At the r2SCAN level, PrMn<sub>2</sub>GeSi (I4mm) (remark: 4f moments left out) shows a largest atomic moment of 3.58 μB, a magnetisation of 0.00 T, a size of the spin polarisation at Fermi level of 0.00 % and a lead of parallel spins over the best other order of -86 meV per magnetic atom.
According to r2SCAN+U, CuMgSiO4 (P42/m) has a largest atomic moment of 0.70 μB, a magnetisation of 0.13 T and a lead of parallel spins over the best other order of 1.4 meV per magnetic atom.